First-principles data

- Ti2PTe (R3m): DFT-r2SCAN mean Bader charge (Ti) 1.41 e, mean Bader charge (P) -1.78 e, mean Bader charge (Te) -1.03 e
- tetragonal lanthanum oxyfluoride: DFT-r2SCAN mean Bader charge (La) 2.20 e, mean Bader charge (O) -1.36 e, mean Bader charge (F) -0.84 e
- Ga2RhTi (Cmcm): DFT-r2SCAN mean Bader charge (Ti) 1.42 e, mean Bader charge (Rh) -1.31 e, mean Bader charge (Ga) -0.06 e
- Fe3Mn2Ge (I41/amd): DFT-r2SCAN mean Bader charge (Mn) 0.31 e, mean Bader charge (Fe) -0.03 e, mean Bader charge (Ge) -0.52 e
- GeSb3Se6 (R3): r²SCAN+rVV10 mean Bader charge (Ge) 0.78 e, mean Bader charge (Sb) 1.00 e, mean Bader charge (Se) -0.63 e
- Cr5O10P2 (P-1): r²SCAN+U mean Bader charge (Cr) 1.46 e, mean Bader charge (P) 3.87 e, mean Bader charge (O) -1.51 e
- tetragonal spinel Rh2CuO4: DFT-r2SCAN mean Bader charge (Cu) 1.08 e, mean Bader charge (Rh) 1.40 e, mean Bader charge (O) -0.97 e
- Ta2Ag3K3Se8 (C2/c): r²SCAN+rVV10 mean Bader charge (K) 0.84 e, mean Bader charge (Ag) 0.22 e, mean Bader charge (Ta) 1.76 e, mean Bader charge (Se) -0.84 e
- La2PdAu3Ga4 (P-4m2): DFT-r2SCAN mean Bader charge (La) 1.65 e, mean Bader charge (Pd) -0.73 e, mean Bader charge (Au) -1.24 e, mean Bader charge (Ga) 0.29 e
- PtRhY2 (Amm2): DFT-r2SCAN mean Bader charge (Y) 1.68 e, mean Bader charge (Rh) -1.57 e, mean Bader charge (Pt) -1.80 e
- Mg4RuIrSi2 (P-6m2): DFT-r2SCAN mean Bader charge (Mg) 1.54 e, mean Bader charge (Ru) -2.86 e, mean Bader charge (Ir) -3.43 e, mean Bader charge (Si) 0.06 e
- Sr6PdN (C2/m): r²SCAN+rVV10 mean Bader charge (Sr) 0.72 e, mean Bader charge (Pd) -2.24 e, mean Bader charge (N) -2.07 e
- SnIn3O6 (R-3): DFT-r2SCAN mean Bader charge (In) 1.83 e, mean Bader charge (Sn) 2.43 e, mean Bader charge (O) -1.32 e
- CuPdSrAs2 (P4/nmm): DFT-r2SCAN mean Bader charge (Sr) 1.43 e, mean Bader charge (Pd) -0.46 e, mean Bader charge (Cu) 0.10 e, mean Bader charge (As) -0.54 e
- BiMgAtO6 (P312): DFT-r2SCAN mean Bader charge (Bi) 2.13 e, mean Bader charge (Mg) 1.76 e, mean Bader charge (At) 3.29 e, mean Bader charge (O) -1.20 e
- InRb2Br5 (I4mm): r²SCAN+rVV10 mean Bader charge (Rb) 0.88 e, mean Bader charge (In) 1.46 e, mean Bader charge (Br) -0.64 e